atomic O adsorbed on Ir(111), with a quarter layer of O in fcc hollows (2×2), adsorbate surface density 0.98 × 10¹⁸ m⁻² by r2SCAN+rVV10 => shortest bond length between an O atom of the adsorbate and an Ir atom of the surface 2.01 Å